## amorphous InGaZnO4, In atom (with a share of the trapped electrons; neighbours O at 2.12, 2.15 and 2.19 Å; nearest metal Zn at 2.63 Å; 3.6 Å from the defect) at interstitial H (charge -1; as a hydroxyl; nearest metals Ga at 2.2 Å, Zn at 2.4 Å, Ga at 2.4 Å, In at 2.9 Å and Ga at 3.0 Å)
LAK on r²SCAN geometries results
remark: such values missed their lab check, which had only other elements; a learned potential made the glass; metals trap two of the electrons, and in HSE06 such forms are almost never as stable as charge +1; includes a lasting rearrangement of the glass
quadrupole coupling C_Q of ¹¹⁵In: -254 MHz
field-gradient asymmetry η: 0.24